Simulation summary

TiN electrode on 2.57-nm-thick HfO₂ and 0.4-nm-thick SiO₂ with 2 Al and 1 Zr atoms in the capping plane plus 3 oxygen-plane and 4 contact-plane vacancies
functional: PBE
V_GS(th): 0.533 V
log10 of the gate leakage J_leak: -7.00 A/cm²
channel charge density: 2.68 10¹²/cm²
effective workfunction: 4.73 eV
ideal work of separation: 7.10 J m⁻²

TiC/HfO₂ (1.8 nm)/SiO₂ (0.7 nm) with 3 N in the oxygen plane
functional: PBE
V_GS(th): -0.197 V
effective workfunction: 4.01 eV
ideal work of separation: 6.82 J m⁻²

MoC on 1.8 nm HfO2 and 0.7 nm SiO2, cap plane with 1 Al, oxygen plane with 3 vacant, contact plane with 4 vacant
functional: PBE
V_GS(th): 0.693 V
log10 of the gate leakage J_leak: -6.44 A/cm²
channel charge density: 0.414 10¹²/cm²
effective workfunction: 4.90 eV
ideal work of separation: 7.35 J m⁻²